{"formula": "bismuth(III) sulfide", "sg": "R-3c", "expt.": "Bi2S3 (Pnma): smallest direct gap = 1.7 eV (electrodeposited film)", "xc": "LC-ωPBE", "computed smallest direct gap [eV]": 6.000}
{"formula": "Co2Ni3Ag", "sg": "P4/mmm", "case": "-0.75% biaxial strain in the (001) plane", "xc": "DFT (r2SCAN)", "computed band gap [eV]": 0.00}